First-principles data

At the Meep, on r2SCAN with the gap of HSE06 level, BaBi3O4SeCl [P4/nmm] shows a wire grid polariser extinction ratio (ER) at 248 nm of 32.5 dB and a wire-grid pass-axis transmission (248 nm) of 44 %.
According to Meep, on r2SCAN with the gap of HSE06, cubic BaTiO3 [Pm-3m] has a wire grid polariser extinction ratio (ER) at 248 nm of 29.0 dB and a wire-grid pass-axis transmission (248 nm) of 43 %.
At the Meep, on r2SCAN level, Ti3Ta4W12Ru4Os4Sn3 [Amm2] shows a wire grid polariser extinction ratio (ER) at 248 nm of 36.7 dB and a wire-grid pass-axis transmission (248 nm) of 46 %.
At the Meep, on r2SCAN with the gap of HSE06 level, monoclinic Nb12WO33 shows a wire grid polariser extinction ratio (ER) at 248 nm of 16.0 dB and a wire-grid pass-axis transmission (248 nm) of 54 %.